Computed values

With GGA-PBEsol, we obtain for WC-type NbN(112̄0) surface (t_film = 10.3 Å) a surface energy of 3.21 J/m2.

Calculations on zinc blende Si₀.₅Ge₀.₅(110) surface (H-terminated 17.7 Å slab) with LDA yield an electron affinity of 3.79 eV.

With GGA-PBEsol, we obtain for PbSn(100) surface (Pmma, no. 51) (t_film = 9.5 Å) a work function of 4.08 eV.

With PET-OMAD-S (machine-learned potential), we obtain for a gallium atom occupying a germanium lattice site (Ga_Ge) (site 1 of 3) in ordered Ge₀.₃₇₅Si₀.₆₂₅ (Pmm2, no. 25) (sublattice concentration 1/12) a substitution energy of 0.15 eV.